Ga₃AlIn₂Sb₂As₄ [C2] by PBEsol -> formation energy referenced to the Imm2 phases of InAl₂SbAs₂ and InGa₂SbAs₂ 7.290 meV per atom